DFT results

1. SrGaS3 in P-1, at 600 K: r2SCAN median free path (heat carriers) 13 nm, median speed (heat carriers) 2.2 km/s, median lifetime (heat carriers) 4.8 ps
2. cubic Na4Al3Si3O12I in P-43n, T = 600 K: r2SCAN median free path (heat carriers) 4.4 nm, median speed (heat carriers) 2.4 km/s, median lifetime (heat carriers) 1.9 ps
3. tetragonal BaGaAlTe4 in P4/nbm, T = 600 K: r²SCAN+rVV10 median free path (heat carriers) 20 nm, median speed (heat carriers) 1.6 km/s, median lifetime (heat carriers) 11 ps
4. Cu2OCl2 in Fddd, at 600 K: r2SCAN median free path (heat carriers) 8.0 nm, median speed (heat carriers) 2.3 km/s, median lifetime (heat carriers) 3.0 ps
5. monoclinic Eu2GeOsO8 in C2, T = 300 K: r2SCAN median free path (heat carriers) 26 nm, median speed (heat carriers) 2.5 km/s, median lifetime (heat carriers) 9.3 ps
6. triclinic CuMn2CrO6 in P1, T = 300 K: r²SCAN+U median free path (heat carriers) 55 nm, median speed (heat carriers) 3.9 km/s, median lifetime (heat carriers) 12 ps
7. B1 aluminium nitride, T = 600 K: r2SCAN median free path (heat carriers) 19 nm, median speed (heat carriers) 7.8 km/s, median lifetime (heat carriers) 2.1 ps
8. rhombohedral trimanganese tellurate (Mn3TeO6) in R-3, T = 600 K: r²SCAN+U median free path (heat carriers) 14 nm, median speed (heat carriers) 3.0 km/s, median lifetime (heat carriers) 3.6 ps
9. orthorhombic Sr2AuF6 in Cmce, T = 300 K: r2SCAN median free path (heat carriers) 36 nm, median speed (heat carriers) 2.1 km/s, median lifetime (heat carriers) 17 ps
10. tetragonal Ba4Sn3O10 in I4/mmm, T = 600 K: r2SCAN median free path (heat carriers) 10 nm, median speed (heat carriers) 2.9 km/s, median lifetime (heat carriers) 3.8 ps
11. langasite-type strontium niobium gallium silicate, T = 600 K: r2SCAN median free path (heat carriers) 3.2 nm, median speed (heat carriers) 2.7 km/s, median lifetime (heat carriers) 1.5 ps
12. orthorhombic Ca3GaAs3 in Pnma, T = 300 K: r2SCAN median free path (heat carriers) 14 nm, median speed (heat carriers) 2.2 km/s, median lifetime (heat carriers) 6.3 ps